When AgCa2SbSe4 (P2/m) is calculated with r²SCAN+rVV10, the average volume of silver atoms by Bader partitioning is 20.1 Å^3, the average volume of calcium atoms by Bader partitioning is 13.8 Å^3, the average volume of antimony atoms by Bader partitioning is 21.7 Å^3 and the average volume of selenium atoms by Bader partitioning is 32.4 Å^3.